Ge_Nb in a-NbN, average over sites | PBEsol on r2SCAN geometries (remark: not checked against measurements; a learned potential made the glass; other atoms move most in some hops; some hops don't start from their lowest state; sites were chosen for an easy hop of the host's atom) | barrier to hop into a neighbouring Nb vacancy: 0.55 eV